First-principles data

| compound | space group | case | theory | remark | maximum power factor per unit relaxation time (PF/τ) at room temperature [×10¹⁰ W/(m K² s)] | maximum power factor per unit relaxation time (PF/τ) at 600 K [×10¹⁰ W/(m K² s)] | maximum power factor per unit relaxation time (PF/τ) at 900 K [×10¹⁰ W/(m K² s)] |
|---|---|---|---|---|---|---|---|
| orthorhombic Ca$_{5}$Ga$_{6}$O$_{14}$ | Cmc2$_{1}$, No. 36 | p-type carriers | r2SCAN+SOC | The holes are so heavy that they may hop rather than move in bands, which the calculation assumes | 9.3 | 9.5 | 8.8 |